Simulation summary

Ta<sub>3</sub>NbV<sub>2</sub>C<sub>6</sub> (P3m1, #156) by PET-OMAD-S (machine-learned potential) (remark: without LO-TO splitting) => highest phonon wavenumber at q = 0 (without LO–TO splitting) 697 1/cm
Ca<sub>2</sub>In<sub>4</sub>Si<sub>3</sub>Ge (Cm, #8) by PBEsol => volume per atom 24 Å³/atom